Compound	Symmetry	Case	Method	Result
Cd$_3$HgCs$_2$Te$_5$	P$\bar{1}$	temperature: 300	Boltzmann equation in r2SCAN	r2SCAN Boltzmann-equation mean phonon linewidth relative to frequency at room temperature 9.39 %
CsKHg2Cd4Te7	Cmm2	temperature: 300	Boltzmann equation in r2SCAN	r2SCAN Boltzmann-equation mean phonon linewidth relative to frequency at room temperature 8.62 %
Ac$_2$Ge$_2$O$_7$	P2$_1$/c	temperature: 300	Boltzmann equation in r2SCAN	r2SCAN Boltzmann-equation mean phonon linewidth relative to frequency at room temperature 2.27 %; r2SCAN BTE coherent share of κ$_{lat}$ at room temperature 15.71 %
ScCsBr$_4$	P2$_1$/c	temperature: 300	Boltzmann equation in r2SCAN	r2SCAN Boltzmann-equation mean phonon linewidth relative to frequency at room temperature 9.68 %
Zn13Sb8As2	C2	temperature: 300	Boltzmann equation in r2SCAN	r2SCAN Boltzmann-equation mean phonon linewidth relative to frequency at room temperature 9.41 %
niter (KNO$_3$)	-	temperature: 300	Boltzmann equation in r2SCAN	r2SCAN Boltzmann-equation mean phonon linewidth relative to frequency at room temperature 39.24 %
MnGeO$_4$	Cmmm	temperature: 300	Boltzmann equation in r2SCAN	r2SCAN Boltzmann-equation mean phonon linewidth relative to frequency at room temperature 0.79 %; r2SCAN BTE coherent share of κ$_{lat}$ at room temperature 0.71 %
ZnAc$_2$BaTe$_5$	I4/mcm	temperature: 300	Boltzmann equation in r2SCAN	r2SCAN Boltzmann-equation mean phonon linewidth relative to frequency at room temperature 8.15 %
NiCo$_3$Ac$_3$BaC$_8$	P4$_1$	temperature: 300	Boltzmann equation in r2SCAN+rVV10	r2SCAN Boltzmann-equation mean phonon linewidth relative to frequency at room temperature 1.28 %; r2SCAN BTE coherent share of κ$_{lat}$ at room temperature 7.43 %
trigonal Mg₂Mn(CN₂)₃	P-3m1, trigonal	temperature: 300	Boltzmann equation in r2SCAN	r2SCAN Boltzmann-equation mean phonon linewidth relative to frequency at room temperature 1.60 %; r2SCAN BTE coherent share of κ$_{lat}$ at room temperature 5.00 %
Sn$_2$Ag$_3$Ge$_3$P$_6$	I$\bar{4}$3m	temperature: 300	Boltzmann equation in r2SCAN+rVV10	r2SCAN Boltzmann-equation mean phonon linewidth relative to frequency at room temperature 2.34 %
SnBaTl$_2$Te$_4$	Pnma	-	Boltzmann equation in r2SCAN+rVV10	r2SCAN Boltzmann-equation mean phonon linewidth relative to frequency at room temperature 28.39 %
ZnCuScP$_2$	P3m1	temperature: 300	Boltzmann equation in r2SCAN	r2SCAN Boltzmann-equation mean phonon linewidth relative to frequency at room temperature 2.30 %; r2SCAN BTE coherent share of κ$_{lat}$ at room temperature 2.73 %
Al$_6$Ni$_5$O$_{14}$	P2/m	temperature: 300	Boltzmann equation in r2SCAN	r2SCAN Boltzmann-equation mean phonon linewidth relative to frequency at room temperature 1.00 %; r2SCAN BTE coherent share of κ$_{lat}$ at room temperature 6.63 %
AlFeN$_2$	P$\bar{4}$m2	temperature: 300	Boltzmann equation in r2SCAN	r2SCAN Boltzmann-equation mean phonon linewidth relative to frequency at room temperature 0.38 %; r2SCAN BTE coherent share of κ$_{lat}$ at room temperature 0.05 %
AuSr$_2$Sb	Fm$\bar{3}$m	temperature: 300	Boltzmann equation in r2SCAN+rVV10	r2SCAN Boltzmann-equation mean phonon linewidth relative to frequency at room temperature 8.80 %